{"compound": "La₂Mg₂NSb₂", "space_group": "I4/mmm, tetragonal", "system": "(100) surface, 9.1 Å slab", "method": "DFT-LDA", "N(E) within ~0.2 eV of E_F [states/eV per atom]": 0.392}